Calculated properties

formula; symmetry; system; theory; remark; result
reaction AlH(N(CH3)2)2* → Al(N(CH3)2)2* + H* on Al/Cu-terminated θ-CuAl2(101); -; -; rev-vdW-DF2; -; "Al-H distance in the transition state (breaking bond) 1.89 Å; magnitude of the transition state's imaginary frequency (rigid slab) 159 cm-1; net Bader charge on the adsorbate in the transition state -0.27 e; zero-point correction to the forward barrier -0.08 eV"
cubic Y2O3; Ia-3; Ca on Y's site, charge 0, spin 1/2, on the Y site with 6 O at a mean 2.28 Å, about C1 symmetry, nucleus: Y with 6 O at 2.22 to 2.31 Å, 2.3 Å from the atom with the most spin; HSE06 hybrid DFT; "a lower, rearranged state exists; the isotropic part lacks core polarization"; "principal ⁸⁹Y hyperfine value (smallest in size) 6.95 MHz; principal ⁸⁹Y hyperfine value (middle in size) 7.61 MHz; principal ⁸⁹Y hyperfine value (largest in size) 7.97 MHz"
CHCC adsorbate on Ir(100); -; -; rev-vdW-DF2; -; "shortest bond from adsorbate C to surface Ir 1.97 Å; longest C-C bond length within the adsorbate 1.37 Å; C-H bond length within the adsorbate 1.09 Å"
tetragonal rutile tin(IV) oxide; -; Mn substitutional on Sn, charge -1, spin 2, about C2h symmetry, nucleus: Sn with 6 O at 2.01 to 2.09 Å, 3.16 Å from the atom with the most spin, mean of 2 alike; PBEsol on HSE06 geometries; the isotropic part lacks core polarization; "isotropic ¹¹⁹Sn hyperfine coupling a -72.6 MHz; axial ¹¹⁹Sn hyperfine coupling b (A∥ = a + 2b) -1.59 MHz"
gallium mononitride; -; Mn substitutional on Ga next to H at an interstitial site, charge 0, spin 5/2, about C3v symmetry, nucleus: H with 1 N at 1.01 Å and 1 Mn at 1.90 Å, part of the defect, 1.9 Å from the atom with the most spin; HSE06 hybrid DFT; -; "principal ¹H hyperfine value (smallest in size) -18.3 MHz; principal ¹H hyperfine value (middle in size) -18.3 MHz; principal ¹H hyperfine value (largest in size) 19.9 MHz"
bare W(110); -; "gain peak (mostly the C-O stretch of CO bonded to Mo; the lower in wavenumber of 2 such) in the infrared difference spectrum (after less before, reacting groups only, field normal to the surface, 20 cm-1 line width) of the step Mo(CO)6 → Mo(CO)5* + CO*, 1.1 nm² cell"; r²SCAN+rVV10; "such values missed their lab check in r2SCAN+rVV10; the product may have lower forms"; harmonic wavenumber 2016 cm-1
BAs:C (F-43m, [C] = 2.3×10²¹ cm⁻³, 6.25% of the As sublattice); -; periodic array of neutral dopants, at the undoped r2SCAN lattice, no spin-orbit coupling; LAK on r²SCAN geometries; the same calculation in HSE06 missed its lab check; "calculated change in the band gap (undoped host with as many holes in jellium) 0.036 eV; optical effective mass (undoped host with as many holes in jellium) 0.389 m_e; unscreened plasma energy (undoped host with as many holes in jellium) 2.84 eV"
the gas-phase dissociation Cr(CO)4(NH3) → Cr(CO)4 + NH3; -; -; ωB97M-V//ωB97X-D3(BJ); not checked against measurements; bond dissociation energy at 0 K 1.28 eV
tantalum disilicide; P6222, hexagonal; calcium impurity atoms dissolved, rich limits set by the pure elements or spontaneous vacancies, ignoring other compounds; r2SCAN meta-GGA; this method missed its lab check; "equilibrium activation energy of diffusion by Si vacancies, from its most stable site (Ta-rich) 1.90 eV; equilibrium activation energy of diffusion by Si vacancies, from its most stable site (Si-rich) 4.54 eV"
10-cation-layer rutile (P42/mnm) TiO2(001) slab in vacuum; -; 2×2 cell, with 4 HF taken up on each face per 84 Å² cell; r²SCAN+rVV10; not checked against measurements; "surface energy (mean of both faces, relative to the crystal and free HF at 0 K) 0.11 J/m²; energy change from the bare film (per HF taken up, negative if favorable) -2.041 eV"
reaction Mo(C6H6)2* → Mo(C6H6)* + C6H6* on Si-terminated tetragonal MoSi2(112) precovered with 3.6 N(CH3)2 per nm²; -; 1.65 nm² cell; r²SCAN+rVV10//rev-vdW-DF2; "the same calculation in rev-vdW-DF2 missed its lab check on clean surfaces' barriers; the barrier may be too high, as the path starts above the reactants' lowest state; the clean surface's value is doubtful; only an estimate, as no saddle converged; it binds differently on the clean surface"; energy of the transition state less that on the clean surface, both relative to the gas 0.23 eV
GeO2 on (110)-oriented Ge; -; "O atom (bonded to 2 Ge at 1.73 to 1.79 Å with an angle of 134°; 3.4 Å from the defect's centre; 0.6 Å into the amorphous GeO2 from the interface) at a Ge dangling bond (backed by three Ge) (charge -1; 0.5 Å into the Ge from the interface) in a stack"; HSE06 ΔSCF; "atoms' shifts narrowly missed their lab check; one small model of the interface"; core-level O 1s binding-energy shift (relative to the mean line inside the amorphous GeO2 without the defect) -1.49 eV
InGaZnO4; P2/m; interstitial F next to interstitial F, with its cations ordered, net spin 1 μB at charge -1 and 0 μB at charge -2, in a metastable form at charge -2; DD-r²SCAN; "one charge is never the lowest (negative U); such values missed their lab check"; emission width at 0 K (hole capture at charge -2) 0.47 eV
AuAl2; Fm-3m; free-standing 0.77 nm diameter [110] nanowire, 11 atoms per repeat, as Al7Au4, 300 K, current along the wire; PBEsol + non-self-consistent spin-orbit coupling on rescaled r²SCAN geometries; not checked against measurements; "ballistic conductance 4.49 G₀; ballistic conductance per cross-sectional area 0.745 ×10¹⁵ S/m²; ratio to the bulk's ballistic conductance per area 1.12; ratio to the bulk's conductivity (at the same constant relaxation time) 0.934"
pristine α-Al2O3(0001); -; "surface Al atom (bonded to 3 O, and to Cl of the adsorbate; 0.4 Å above the adsorbate-free surface's top heavy atom; Al-O 1.72 to 1.76 Å, Al-adsorbate Cl 2.20 Å) beside intact adsorbed SnCl4, coverage 0.73 per nm²"; r²SCAN ΔSCF on r²SCAN+rVV10 geometries; "its lab check passed, but had no case like this; partly dissociated, with a bond stretched by over 18%; its calibration, in a metal, may not carry over; at best metastable, as a reacted form is lower"; core-level Al 2p3/2 binding energy (from the vacuum level of the adsorbate-free surface, calibrated to one measured line) 78.40 eV
amorphous In-Ga mixed oxide with a molar In-to-Ga ratio of 2:1; -; "O atom (bonded to 2 In and 1 Ga; 2.53 Å from the defect) at an O vacancy (charge 0; the missing O was bonded to 4 In; nearest metals In at 1.8 Å, In at 2.1 Å, In at 2.3 Å, In at 2.7 Å and Ga at 3.7 Å)"; HSE06 on r²SCAN geometries; "such values missed their lab check; a learned potential made the glass"; quadrupole coupling C_Q of ¹⁷O 5.16 MHz
amorphous In-Ga mixed oxide with a molar In-to-Ga ratio of 1:1; -; "O atom (neighbours Ga at 1.83 Å (which has 3 O), Ga at 1.86 Å (4 O), In at 2.31 Å (6 O); 2.58 Å from the defect) at an O vacancy holding one H (charge -1; as H on metal; the missing O was bonded to 1 In and 2 Ga; nearest metals Ga at 1.7 Å, In at 2.0 Å, Ga at 3.0 Å, Ga at 3.5 Å and Ga at 3.5 Å)"; HSE06 on r²SCAN geometries; "such values missed their lab check; a learned potential made the glass; it may ionize in a larger cell; metals trap two of the electrons, and in HSE06 such forms are almost never as stable as charge +1; includes a lasting rearrangement of the glass"; "quadrupole coupling C_Q of ¹⁷O 5.28 MHz; field-gradient asymmetry η 0.38"
PtAl2; Fm-3m; Re on Pt's site; r2SCAN meta-GGA; -; "Bader charge of Re -4.62 e; magnetic moment of Re 0 μB; relaxation volume 1.7 Å³; shortest Re-Al distance 2.53 Å"
Si(100)-(2×1), with one H on each dimer atom, then modified (added HF: 5.1 per nm²); -; recoil ejection of H from the surface, kick along the outward normal to the H atom, which has 1 H-Si bond to the surface and is outermost, 1.18 nm² cell at 0 K; r²SCAN molecular dynamics; not checked against measurements; "outward kinetic energy left to the H once it has escaped (estimated after a recoil of 4.345 eV) 0.15 eV; outward kinetic energy left to the H once it has escaped (estimated after a recoil of 5.693 eV) 1.61 eV"
short-circuited TiN(111)/Hf0.5Zr0.5O2(001)/TiN(111) capacitor with a polar Pca2_1 film and Ti-terminated electrodes; -; 8 cation planes thick, ordered alloy, rock-salt TiN strained to fit the film, abrupt single-domain model, polarization counted from cubic fluorite, with Nb in place of all the outermost cations and 1/2 O added for each outermost cation at its top interface; PBEsol on r²SCAN+rVV10 geometries; not checked against measurements; "difference between the polarities in the two interfaces' mean electron barrier (polarized up minus down) 0.13 eV; energy difference between the polarities (polarized up minus down) -0.33 J/m²"
clean Ru(0001) surface; -; "band of the C-H stretch of CH2 bonded to C and three Ru (the higher in wavenumber of 2 such; one mode per cell) at the reacting site after the step ZnEt* → Zn* + Et* (earlier: ZnEt2 dissociates at its bond to Et), 1.0 nm² cell"; DFT (PBEsol); the product may have lower forms; mean length of the stretching bonds 1.181 Å
uncoated MgO(100) substrate; -; ordered monolayer of the thiol C18H38S (R-SH → RS* + H*, R = octadecyl, H* on a surface anion), 4.55 molecules per nm², 2 per cell; rev-vdW-DF2; "this kind of calculation missed its lab check; protons moved, so the layer isn't quite the equation's product"; monolayer thickness (from the uncoated surface's top atom to the molecules', not counting H) 20.4 Å
the gas-phase protolysis SiHCl3 + PH3 → PH2SiCl3 + H2; -; -; PBE0-D3(BJ)//ωB97X-D3(BJ); -; reaction enthalpy at 298 K -16.9 kJ/mol
(101) surface of α-cristobalite SiO2 with 4.9 Q³ silanols per nm²; -; "reaction O-AlMe(OiPr)* + NH2 → O-AlMe(OCMe2)* + NH3 (hydrogen abstraction by a radical; following O-H* + AlMe2(OiPr) → O-AlMe(OiPr)* + CH4; the grafted Al is bonded to one O and one OH of the surface), 1.63 nm² cell"; rev-vdW-DF2//r²SCAN+rVV10; "not checked against measurements; depends by tenths of an eV on whether the radical is hydrogen-bonded; depends on whether the radical takes a hydrogen bond; the saddle may be that of another motion"; "activation barrier (from the adsorbed state) 0.09 eV; transition-state energy (relative to the separated reactants) -0.68 eV"